{"formula": "ReV3", "sg": "Fm-3m", "xc": "G₀W₀@r²SCAN", "G0W0 electron lifetime at 2 eV [fs]": 10.1, "inelastic mean free path (IMFP) of 2 eV electrons from G₀W₀ [nm]": 4.5, "inelastic mean free path (IMFP) of 5 eV electrons from G₀W₀ [nm]": 1.1, "τh at 2 eV (G₀W₀) [fs]": 5.3, "hole λ_inel (2 eV, G₀W₀) [nm]": 1.4}
{"formula": "Ga2Te5", "sg": "I4/m", "case": "temperature: 300", "xc": "Boltzmann equation in the hybrid HSE06", "HSE06-BTE ⟨κl⟩ at 300 K [W m-1 K-1]": 2.21, "smallest principal value of the HSE06 BTE lattice thermal conductivity tensor at 300 K [W m-1 K-1]": 1.72, "ratio of largest to smallest principal lattice thermal conductivity at 300 K from the phonon Boltzmann equation at the HSE06 level": 1.87, "average phonon broadening relative to mode frequency at 300 K from the BTE with the HSE06 hybrid functional [%]": 1.78, "wave-like tunneling fraction of κL at 300 K from the Boltzmann transport equation with HSE06 [%]": 2.95}
{"formula": "Fe15O16", "sg": "P1", "xc": "r²SCAN+U", "K0 [GPa]": 152}
{"formula": "Ni4Ca3Si4", "sg": "I-43m", "xc": "Meep, on r²SCAN", "dense-line contrast of the mask [%]": 95.6, "best focus (BF) difference between two pitches on the photomask [nm]": 8.2}
{"formula": "OsGe", "sg": "P2_13", "xc": "HSE", "calculated Eg (direct) [eV]": 0.99}
{"formula": "α2-AlTi3", "xc": "linear response in r²SCAN", "λ": 0.22}
{"formula": "CoCeGe2", "sg": "Cmcm", "xc": "r²SCAN", "K0 [GPa]": 88}
{"formula": "NaInS2", "sg": "R-3m", "xc": "r²SCAN", "heat of formation [eV/atom]": -1.1}
{"formula": "BiLuS3", "sg": "R3c", "xc": "Boltzmann equation in r²SCAN", "off-diagonal share of the lattice thermal conductivity at 300 K from r2SCAN Boltzmann transport [%]": 9.09, "r2SCAN Boltzmann-transport lattice thermal conductivity anisotropy (highest/lowest direction) at 300 K": 1.19, "smallest principal value of the lattice thermal conductivity tensor at 300 K calculated with the r²SCAN functional [W m-1 K-1]": 2.25, "⟨Γ/ω⟩ (phonon BTE, r2SCAN, 300 K) [%]": 3.87, "κl,avg (300 K, phonon BTE, r2SCAN) [W m-1 K-1]": 2.40}
{"formula": "MgZrB2O6", "sg": "R-3", "xc": "Boltzmann equation in r²SCAN", "off-diagonal share of the lattice thermal conductivity at 300 K from r2SCAN Boltzmann transport [%]": 3.16, "lattice thermal conductivity anisotropy κ_max/κ_min at 300 K (r2SCAN)": 1.28, "smallest principal value of the lattice thermal conductivity tensor at 300 K calculated with the r²SCAN functional [W m-1 K-1]": 7.77, "average frequency-normalised phonon broadening at 300 K at the r2SCAN level [%]": 1.2, "κl,avg (300 K, phonon BTE, r2SCAN) [W m-1 K-1]": 9.21}
{"formula": "CaTeO4", "sg": "Pbcn", "xc": "Boltzmann equation in r²SCAN", "off-diagonal share of the lattice thermal conductivity at 300 K from r2SCAN Boltzmann transport [%]": 5.26, "r2SCAN Boltzmann-transport lattice thermal conductivity anisotropy (highest/lowest direction) at 300 K": 1.83, "smallest principal value of the lattice thermal conductivity tensor at 300 K calculated with the r²SCAN functional [W m-1 K-1]": 4.24, "⟨Γ/ω⟩ (phonon BTE, r2SCAN, 300 K) [%]": 1.53, "κl,avg (300 K, phonon BTE, r2SCAN) [W m-1 K-1]": 5.65}
{"formula": "CuYSi2(110) slab", "sg": "Cmcm", "xc": "r²SCAN", "work function Φ [eV]": 3.0}